DFT results

## monoclinic Sc3Te2S2 (space group C2/m), (010) facet, 9.4-Å-thick slab
r2SCAN+SOC results
work function φ: 4.01 eV

## Zr6MoRh (space group I4/mmm), (100) surface, 9.3 Å film
r²SCAN results
work function φ: 3.95 eV

## trigonal Mg2Sc3Pd4 (space group P-3m1), (10-10) facet, 7.9-Å-thick slab
r2SCAN+SOC results
work function φ: 3.56 eV

## orthorhombic SrPtCuAl5 (space group Imm2), (010) facet, 7.3-Å-thick slab
r2SCAN+D3(BJ)-ATM+SOC results
work function φ: 3.89 eV

## monoclinic Bi3SeS3 (space group P21/m), (010) facet, 9.6-Å-thick slab
HSE06 results
work function φ: 4.02 eV

## orthorhombic TaMoS4 (space group Pmma), two-dimensional (2D) nanosheet, 2-layer slab
vdW-DF-cx results
work function φ: 6.09 eV

## hexagonal LaRuZn (space group P-62m), (10-10) facet, 18.0-Å-thick slab
r2SCAN+rVV10+SOC results
work function φ: 2.92 eV

## orthorhombic Ag3Cu7 (space group Pmmm), (110) facet, 6.1-Å-thick slab
r²SCAN results
remark: doubtful: the cells may differ in a second way, such as a distortion that only some of them made, so their differences needn't come from the stated change
work function φ: 4.57 eV

## LaYGeSe (space group R3m), (11-20) surface, 6.3 Å film
r²SCAN results
work function φ: 3.32 eV

## tetragonal Nb6MoCr (space group I4/mmm), (100) facet, 11.3-Å-thick slab
optPBE-vdW results
work function φ: 4.59 eV

## monoclinic Zr6B2CS3 (space group C2/m), (100) facet, 15.0-Å-thick slab
r2SCAN+SOC results
work function φ: 3.57 eV

## Ta5RhPt4 (space group P4/mmm), (101) surface, 11.1 Å film
r2SCAN+SOC results
work function φ: 4.59 eV

## hexagonal Sc8Te (space group P-62m), (10-10) facet, 7.2-Å-thick slab
LDA results
work function φ: 2.76 eV

## tetragonal Rh5Ni (space group P4/mmm), (110) facet, 3.8-Å-thick slab
HSE12 results
work function φ: 5.13 eV

## rhombohedral YRhAl4Ge2 (space group R-3m), (11-20) facet, 6.1-Å-thick slab
HSE06 results
work function φ: 4.38 eV

## CaZn2GaAl (space group I-4m2), (100) surface, 8.1 Å film
r2SCAN+SOC results
remark: doubtful
work function φ: 3.90 eV

## tetragonal Ru2PtNiAl4 (space group P4mm), (110) facet, 4.3-Å-thick slab
r²SCAN results
work function φ: 4.87 eV

## TaPd3, (10-10) slab, ~14 Å slab cut parallel to {10-10} of the hexagonal parent structure, with Au occupying the outermost Pd sites
GGA-PBEsol results
work function φ: 4.99 eV

## tetragonal Ta5W4Cu (space group P4/mmm), (101) facet, 12.6-Å-thick slab
SG4 results
work function φ: 3.87 eV

## CmAs, (001) slab, ~12 Å thick, outermost Cm replaced by Sn
r²SCAN results
work function φ: 5.13 eV

## CaMgGe (space group Pnma), (100) surface, 18.5 Å film
LDA results
remark: doubtful
work function φ: 1.64 eV

## SrIrNiZn, (11-20) slab, approx. thickness 8 Å, Co instead of the outermost Ir
vdW-DF2 results
work function φ: 3.23 eV

## MgScZr (space group P4/nmm), (001) surface, 13.4 Å film
TASK results
work function φ: 2.59 eV

## tetragonal TiTa2NbC4 (space group P4mm), (110) facet, 11.0-Å-thick slab
r2SCAN+SOC results
work function φ: 3.58 eV